Q: What does PBEsol+D3(BJ) give for SnMgSi₂O₆ (No. 146) (remark: doubtful: it includes the strain energy of another functional's geometry)?
A: The energy of formation is -2.40 eV/atom.

Q: What does DFT-PBEsol give for MoNaKO₂F₄ (No. 129)?
A: The energy of formation is -2.43 eV/atom.